Computed values

PBEsol on r2SCAN geometries predicts that Pd on the W site in C1 W2 [#162] (remark: not checked against measurements) has a Pd impurity formation energy, referenced to bulk Pd and bulk W of 1.19 eV.
RPBE on r2SCAN geometries predicts that an interstitial Os atom in Si2 Ti1 [#70] (remark: not checked against measurements) has an E_sol(Os) vs. bulk Os of 2.71 eV.
RPBE on rescaled r2SCAN geometries gives C bound to the Ta vacancy in N6 Ta5 [#193] (the lowest of the inequivalent Ta sites, C next to 1 N, host N/Ta displaced off the lattice sites, including the vacancy's formation, C taken from CH4 with release of H2, removed Ta referred to the pure element) (remark: not checked against measurements; the real crystal is probably full of vacancies, unlike this ideal one; a site further from the vacancy may bind it more) a solution energy without ZPE correction of 5.13 eV and an energy of solution corrected for zero-point vibrations using r2SCAN frequencies of 4.62 eV.
PBEsol on r2SCAN geometries predicts that Zn on the Si site in Rh1 Si1 [#62] (remark: not checked against measurements) has a Zn impurity formation energy, referenced to bulk Zn and bulk Si of 1.54 eV.
RPBE on rescaled r2SCAN geometries gives S bound to the N vacancy in Al1 N2 Ti1 [#141] (S next to 3 Al, 3 Ti and 2 N, vacancy formation included, S from S2 gas, removed N referenced to the pure element) (remark: not checked against measurements) a solution energy without ZPE correction of 2.77 eV and an energy of solution corrected for zero-point vibrations using r2SCAN frequencies of 2.83 eV.
r2SCAN+rVV10 gives one HCl molecule in GeS2 in the amorphous state (energetically preferred site in one glass model, centered 3.18 Å from the nearest atom of the unperturbed network, closest approach H–S at 2.30 Å) (remark: not checked against measurements; a learned potential made the glass; for the intact gas, which may also react with the glass) a gas insertion energy E_ins (w.r.t. the free gas, negative for binding) of -0.44 eV and a zero-point correction to the dissolution energy of 0.04 eV.
r2SCAN meta-GGA gives Nb on Hf's site in Hf [P63/mmc] (remark: not checked against measurements) an E_sol(Nb) vs. bulk Nb of 0.59 eV.
PBEsol on r2SCAN geometries gives Os on the Ni site in Ni3 Si1 [#221] (remark: not checked against measurements) an Os impurity formation energy, referenced to bulk Os and bulk Ni of 1.41 eV.
RPBE on r2SCAN geometries gives Ge on the vanadium site in N1 V2 [#162] (remark: not checked against measurements) a Ge impurity formation energy, referenced to bulk Ge and bulk V of 3.34 eV.
r2SCAN+rVV10 on rescaled r2SCAN geometries predicts that an interstitial N atom in Si2 Ta1 [#180] (lowest-energy site, N coordinated by 2 Si and 1 Ta, relative to gas-phase N2) (remark: not checked against measurements) has a solution energy without ZPE correction of 1.68 eV and an energy of solution corrected for zero-point vibrations using r2SCAN frequencies of 1.72 eV.
optB86b-vdW on r2SCAN geometries predicts that Li on the Al site in Al3 Ru2 [#139] (energetically preferred site among the inequivalent ones) (remark: not checked against measurements) has a Li impurity formation energy, referenced to bulk Li and bulk Al of 1.41 eV.
r2SCAN+rVV10 on r2SCAN geometries predicts that an extra Ir atom in amorphous SiO2 with one OH group per six Si (charge state +2, EF at midgap, averaged over the lowest-energy site of each cell) (remark: not checked against measurements; the glass is a bond-switching model) has an incorporation energy with respect to bulk Ir of 6.93 eV and an E_sol (ref. free Ir atom) of -0.64 eV.